## GeSi2N4 in #122, neutral silicon on the germanium site, 28-atom cell
PBEsol results
average outward relaxation of the first-neighbor shell around the defect: -0.088 Å
max. displacement of host atoms: 0.089 Å

## NiCoHfSi2 in #119, neutral nickel on the silicon site, 25-atom cell
PBEsol results
average outward relaxation of the first-neighbor shell around the defect: -0.013 Å
max. displacement of host atoms: 0.043 Å